Calculated properties

formula; space group; functional; ⟨ε_2^inter⟩ (800–2500 nm)
MoPd2Cu; P4/mmm; r²SCAN; 46
tetragonal ordered Hf0.5Ti0.5Mn; P4/mmm, no. 123; r²SCAN; 16
tetragonal SrCuGa2Al; I-4m2, no. 119; r²SCAN; 20
orthorhombic AgAuAl; Cmcm, no. 63; r²SCAN; 28
orthorhombic ScPdAg; Cmcm, no. 63; r²SCAN; 31
monoclinic Sr2Pd2Sb; C2/c, no. 15; r2SCAN+rVV10; 21
rhombohedral LaYAsSe; R3m, no. 160; r2SCAN+rVV10; 1.4
monoclinic La3Mg2Sn4; C2/m, no. 12; r²SCAN; 26
tetragonal La2Pd4BiAs3; P-4m2, no. 115; r²SCAN; 29
rhombohedral BaMg2Au4Al; R-3m, no. 166; r²SCAN; 35
V2RuGe; P21/m; r²SCAN; 38
La2Ni4InAs3; P-4m2; r²SCAN; 24
hexagonal Hf5Ga3S; P6_3/mcm, no. 193; r²SCAN; 29
tetragonal HfFeIr4Zn2; P4/mmm, no. 123; r²SCAN; 22
La4BCl4; C2/m; r2SCAN+rVV10; 14
tetragonal Ti2Fe3Al; P4/mmm, no. 123; r²SCAN; 12
hexagonal ScAuSn; P6_3mc, no. 186; r²SCAN; 16
orthorhombic Mg3Rh2Ag2; Cmmm, no. 65; r²SCAN; 35
tetragonal PuTc2Ge2C; P4/mmm, no. 123; r²SCAN; 34
La6RuRhPt2; R3; r²SCAN; 34
tetragonal ErMn12; I-4m2, no. 119; r²SCAN; 34
orthorhombic Nb2PtN; Cmcm, no. 63; r²SCAN; 39
tetragonal ScHf2Ga9; P4/mmm, no. 123; r²SCAN; 42
hexagonal SrLaPt2P2; P6_3/mmc, no. 194; r²SCAN; 18